Calculated properties

crystal & space group & case & functional & result \\
\hline
ordered Sn0.5Si0.5O2 & Cmmm, No. 65 & +2% uniaxial deformation along [001] & DFT-r2SCAN & lattice parameter along the a axis 6.200 Å; b-axis lattice constant 6.407 Å; c 3.009 Å; D_calc 5.856 g/cc; average nearest-neighbor distance 1.837 Å; shortest O–X distance (X in the first shell) 1.740 Å \\
Pt8Co & I4/mmm, No. 139 & +1.5% biaxial strain parallel to (001) & DFT-r2SCAN & total magnetic moment per atom 0.47 Bohr magnetons per atom \\
NbWSiGe & Pmm2, No. 25 & - & DFT-r2SCAN & atomic volume 16.0 Å3/atom \\
In4Se3S & R3m & -0.5% uniaxial strain along [11-20] & r²SCAN+D3(BJ) & lattice parameter along the a axis 3.984 Å; c 50.20 Å; D_calc 5.273 g/cc; average nearest-neighbor distance 2.611 Å; shortest Se–X distance (X in the first shell) 2.631 Å; maximum first-shell bond length around selenium 2.635 Å \\